Calculated properties

DFT-PBE gives CsInTe2 (No. 15) a formation energy per atom of -0.75 eV per atom.
DFT (r2SCAN) gives NaOsO3 (No. 62) a cell volume per atom of 10.8 A^3/atom.
DD-r2SCANH with spin-orbit coupling gives NaInTe2 (No. 140) (geometry optimized at the r²SCAN+rVV10 level) a computed band gap of 1.46 eV.
AM05 predicts that CdSb (No. 61) has a bulk modulus B_0 of 45 GPa.